Simulation summary

formula  symmetry  functional  V/N [Å³ per atom]
orthorhombic TaMo3  Cmmm, no. 65  r²SCAN  16.1